Formula & Symmetry & System & Method & Remark & Result \\
\hline
freestanding (111)-oriented ZrO$_{2}$ thin film 6 cation layers thick, cut from the ferroelectric orthorhombic Pca2_1 phase & - & polar axis c, with 1 × (OH⁻ added on the positive face and H⁺ added on the negative face), doped with 1 La for Zr and 1 interstitial H per 46 Å² cell, dopants in the outermost cation layer at the polarization's positive face & r2SCAN+rVV10 & not checked against measurements & mean change on doping in the bond vectors of cation layer 1 (counted from the polarization's positive face) 0.36 Å; mean change on doping in the bond vectors of cation layer 2 (counted from the polarization's positive face) 0.08 Å; mean change on doping in the bond vectors of cation layer 3 (counted from the polarization's positive face) 0.02 Å; mean change on doping in the bond vectors of cation layer 4 (counted from the polarization's positive face) 0.01 Å; mean change on doping in the bond vectors of cation layer 5 (counted from the polarization's positive face) 0.00 Å; mean change on doping in the bond vectors of cation layer 6 (counted from the polarization's positive face) 0.00 Å \\
amorphous In-Zn mixed oxide with a molar In-to-Zn ratio of 1:5 & - & O atom (bonded to 4 Zn; 3.01 Å from the defect) at interstitial H (charge -1; as H on metal; nearest metals Zn at 1.6 Å, Zn at 1.6 Å, Zn at 2.6 Å, Zn at 2.7 Å and Zn at 2.9 Å) & r²SCAN & such values missed their lab check; a learned potential made the glass; the structure isn't a minimum in HSE06; usually not the lowest form at this charge; includes a lasting rearrangement of the glass & quadrupole coupling C_Q of ¹⁷O 3.33 MHz; field-gradient asymmetry η 0.54 \\
hydrogen adatom on NH-precovered molybdenum (321) (12.6 × 10¹⁴ NH per cm²) & - & periodic surface cell of 1.11 square nanometres & rev-vdW-DF2 & - & shortest bond from adsorbate H to surface Mo 1.85 Å \\
[Bi(NO$_{3}$)(OH)(H$_{2}$O)$_{5}$]+ (solvent: water) & - & pentagonal bipyramidal, singlet, ligand bound by 1 O; ligand, in any protonation state: nitrate & B3LYP-D4/C-PCM with 12 explicit outer waters & a species may have a lower form & mean bond length from Bi to the ligand's O 2.864 Å; mean bond length from Bi to hydroxide 2.163 Å; mean bond length from Bi to water 2.526 Å; number of hydrogen bonds donated to the outer waters 9; number of hydrogen bonds accepted from the outer waters 6 \\
germanium & - & bismuth–carbon defect pair (Bi$_{\mathrm{Ge}}$–C$_{\mathrm{Ge}}$), minimum-energy configuration at every charge state & DD-r2SCAN & - & lowest principal value of the elastic dipole (positive if it expands the crystal) (charge 0) -6.4 eV; middle principal value of the elastic dipole (positive if it expands the crystal) (charge 0) -6.4 eV; highest principal value of the elastic dipole (positive if it expands the crystal) (charge 0) 4.4 eV \\
dissociation of adsorbed cyclo[CH$_{2}$CH$_{2}$CH$_{2}$CH$_{2}$CH$_{2}$CH$_{2}$] into cyclo[CH$_{2}$CH$_{2}$CH$_{2}$CH$_{2}$CH$_{2}$CH]* and H* on Pt(111) & - & - & RPBE//rev-vdW-DF2 & not checked against measurements & reaction energy (each species adsorbed separately) 0.27 eV \\
gaseous Mg(NHMe)(NEtMe) & - & name: (ethylmethylamido)(methylamido)magnesium & binary-encounter-Bethe (BEB) theory on Hartree-Fock orbitals with an ωB97M-V threshold & not checked against measurements & total electron-impact ionization cross section at 50 eV 17.9 Å²; total electron-impact ionization cross section at 70 eV 18.8 Å²; total electron-impact ionization cross section at 100 eV 18.2 Å²; total electron-impact ionization cross section at 200 eV 14.3 Å²; total electron-impact ionization cross section at 500 eV 8.31 Å²; total electron-impact ionization cross section at 1000 eV 5.02 Å² \\
a-InGaZnO (In:Ga:Zn = 1:2:1) & - & O atom (bonded to 2 Ga and 1 Zn; 2.91 Å from the defect) at an O vacancy holding one H (charge +1; as H on metal; the missing O was bonded to 1 In and 2 Ga; nearest metals Ga at 1.8 Å, Ga at 2.2 Å, In at 3.3 Å, In at 3.4 Å and Ga at 3.5 Å) & LAK on r2SCAN geometries & such values missed their lab check; a learned potential made the glass & quadrupole coupling C_Q of ¹⁷O 5.33 MHz \\
LaF$_{3}$(0001) & - & ligand transfer F* + BCl3 → Cl* + BFCl2, which hands Cl to a top La atom (originally bonded to 9 F; already with 2 Cl in place of as many F), in-plane supercell area: 1.33 nm2 & rev-vdW-DF2//r2SCAN+rVV10 & r2SCAN+rVV10 missed its lab check on barriers; a more strongly bound state lies off this path; other bonds change too; the saddle may be that of another motion & overall barrier (largest rise from any state to a later one, desorption included) 0.38 eV \\
indium phosphide & F$\bar{4}$3m, cubic & ordered alloy with Si substituting for 1 of 8 In atoms, F$\bar{4}$3m In$_{7}$SiP$_{8}$ cell, zero net charge, [111] tensile loading, transverse and shear stresses relaxed & r²SCAN & - & distance between the Si-P neighbours that the load stretches most (at 12.5% tensile strain) 2.624 Å; distance between the Si-P neighbours that the load stretches most (at 15% tensile strain) 2.741 Å; distance between the Si-P neighbours that the load stretches most (at 15.6% tensile strain) 2.895 Å; distance between the Si-P neighbours that the load stretches most (at 16.2% tensile strain) 3.018 Å; distance between the Si-P neighbours that the load stretches most (at 17.5% tensile strain) 3.111 Å; distance between the Si-P neighbours that the load stretches most (at 20% tensile strain) 3.091 Å \\
CuBr(110) & - & reaction Cu* + TMEDA(g) → Cu(TMEDA)* (TMEDA = tetramethylethylenediamine) at a top Cu atom (originally bonded to 3 Br), in-plane supercell area: 1.78 nm2 & rev-vdW-DF2//r2SCAN+rVV10 & not checked against measurements; the whole slab distorted, so it may not be the real surface & reaction energy of the ligand's uptake -1.20 eV \\
hydroxylated monoclinic HfO$_{2}$($\bar{1}$11), with 2.3 terminal OH and 2.3 bridging OH per nm² & - & reaction O-H* + Si2H6 → O-SiH3* + SiH4 (first ligand exchange), computational cell spanning 1.31 nm^2 & transition-state theory on HSE06-D3(BJ)//r2SCAN+rVV10 & r2SCAN+rVV10 missed its lab check on barriers & log10 of the rate constant of crossing the barrier in s⁻¹ (from the adsorbed state, 300 °C) 5.4; log10 of the rate constant of crossing the barrier in s⁻¹ (from the adsorbed state, 400 °C) 6.4 \\